1. Si, interstitial N atom (N_i), μ_tot(q = +1) = 0 μB, μ_tot(q = 0) = 1 μB: HSE mass-weighted displacement ΔQ between the charge states (+1/0) 1.89 amu^½ Å, largest displacement of an atom between the charge states (+1/0) 0.33 Å
2. InGaZnO4 in P2/m, #10, Se-for-O substitution (Se_O), Ga and Zn ordered in rows, charge +3, spin 1/2, on the O site with 1 Ga and 3 In at a mean 2.15 Å, about C1 symmetry, nucleus: In with 5 O at 2.08 to 2.25 Å and 1 Se at 2.89 Å, 2.89 Å from the atom with the most spin: HSE (remark: this charge is never the stable one; the isotropic part lacks core polarization) isotropic ¹¹⁵In hyperfine coupling a 25.2 MHz, axial ¹¹⁵In hyperfine coupling b (A∥ = a + 2b) 2.78 MHz
3. ZnTe in F-43m, Ge on Zn's site: DD-RSH-CAM emission width at 300 K (electron capture at charge +1) 0.33 eV
4. a-In-Zn-O (cation ratio In:Zn = 2:1), H atom (of a hydroxyl; nearest O at 0.984 and 1.73 Å; its O has Zn at 1.96 Å (which has 4 O), In at 2.30 Å (5 O), In at 2.49 Å (7 O)) at interstitial H (charge -1; as a hydroxyl; nearest metals In at 2.3 Å, Zn at 2.3 Å, In at 2.4 Å, In at 2.5 Å and In at 2.9 Å): LAK on r²SCAN geometries (remark: such values missed their lab check, which had only other elements; a learned potential made the glass; it may ionize in a larger cell; metals trap two of the electrons, and in HSE06 such forms are almost never as stable as charge +1; includes a lasting rearrangement of the glass) quadrupole coupling C_Q of ²H 0.227 MHz, field-gradient asymmetry η 0.05
5. bixbyite In2O3, Mn-for-In substitution (Mn_In), charge +1, spin 3/2, on the In site with 6 O at a mean 2.18 Å, about S6 symmetry, nucleus: In with 6 O at 2.12 to 2.28 Å, 3.31 Å from the atom with the most spin, mean of 6 alike: r²SCAN on HSE06 geometries quadrupole coupling eQVzz/h of ¹¹⁵In 146 MHz, net spin on the atom (in its Voronoi cell) 0.006 electrons
6. the gas-phase reaction MoOBr4 → MoOBr3 + Br: CCSD(T)//PBE0-D3(BJ) (remark: not checked against measurements) reaction enthalpy at 298 K 128.0 kJ/mol
7. gas-phase reaction CrF4 → CrF3 + F: a collision-limit estimate on CCSD(T)//PBE0-D3(BJ) (remark: not checked against measurements) log10 of an upper bound on the high-pressure rate constant in s⁻¹ (200 °C) -21.9, log10 of an upper bound on the high-pressure rate constant in s⁻¹ (300 °C) -15.0, log10 of an upper bound on the high-pressure rate constant in s⁻¹ (400 °C) -10.2
8. hydroxylated α-Al2O3(0001) (15.3 bridging OH/nm²), Hf atom (in Cl2HHfO; bonded to O and 2 Cl, and to 3 O of the surface) of the adsorbed product of the step O-HfCl3* + H2O → O-HfCl2(OH)* + HCl (earlier: HfCl4 binds at O-H and loses Cl as HCl), surface coverage 0.73 nm⁻²: r²SCAN+rVV10 (remark: the product may have lower forms) bond length Hf-O 1.97 Å, shortest bond length Hf-Cl 2.43 Å, longest bond length Hf-Cl 2.46 Å, shortest bond length Hf-O (to the surface) 1.98 Å, longest bond length Hf-O (to the surface) 2.30 Å, height above the adsorbate-free surface's top heavy atom 1.6 Å
9. Mg and Hf co-doped wurtzite AlN (8.33% and 8.33% of cation sites, respectively), (0001)-oriented film at +2% biaxial strain, single Al40Mg4Hf4N48 special quasirandom structure: LDA (remark: the same calculation in r2SCAN+rVV10 missed its lab check) optical permittivity perpendicular to c 4.85, optical permittivity along c 5.14
10. SiH2N(C(CH3)(NCH3))(CH3) adsorbed on Ni(111): r²SCAN+rVV10//rev-vdW-DF2 (remark: the same calculation in rev-vdW-DF2 missed its lab check) formation energy (against CH4(g), NH3(g), SiH4(g) and H2(g)) 1.98 eV
11. NbNiB2 in Pnma, r2SCAN structure, axes b < a < c: GGA-PBEsol mean Fermi velocity 3.79 ×10⁵ m/s
12. isolated Cr⁰–Br⁰ atom pair, energies in the center-of-mass system, collision at zero impact parameter, lowest state found: scalar-relativistic CCSD(T) (remark: not checked against measurements; less sure, as one determinant describes the pair poorly) distance of closest approach (at 100 eV) 1.032 Å
13. the reaction Mo(CH2CHCH2)Cp(CO)2* → Mo(CH2CHCH2)Cp(CO)* + CO* on Mo(110) precovered with 1.7 (Cp) per nm², 1.75 nm² cell: harmonic transition-state theory on RPBE//rev-vdW-DF2 (remark: may be too fast, as any rise to the separated fragments isn't counted) log10 of the reaction probability per collision from the gas (300 °C, if the layer doesn't block it) 0.0
14. clean Ru(0001), Cl atom (bonded to 3 Ru of the surface; one of 4 alike) of reacted SnCl4 (split into Sn (on Ru) and 4 × Cl (on Ru)), surface coverage 0.99 nm⁻²: r²SCAN+rVV10 (remark: other products may be lower) shortest bond length Cl-Ru (to the surface) 2.46 Å, longest bond length Cl-Ru (to the surface) 2.53 Å, height above the adsorbate-free surface's top heavy atom 2.0 Å
15. homogeneous gas reaction in which RuF5 and SiH2Cl2 swap ligands to yield RuClF4 and SiH2ClF: transition-state theory with Eckart tunneling on ωB97M-V//ωB97X-D3(BJ) (remark: not checked against measurements; overstated, as the saddle lies below the reactants) log10 of the reaction probability per collision (100 °C, high-pressure limit) 0.0, log10 of the reaction probability per collision (200 °C, high-pressure limit) -0.2, log10 of the reaction probability per collision (300 °C, high-pressure limit) -0.8, log10 of the reaction probability per collision (400 °C, high-pressure limit) -1.4
16. ZnF2(110), reaction Zn* + F* + Al(CH3)3(g) → Zn(CH3)* + AlF(CH3)2(g) at a top Zn atom (originally bonded to 5 F), 1.65 nm² cell: r²SCAN+rVV10 (remark: not checked against measurements) reaction energy of the ligand's uptake 0.03 eV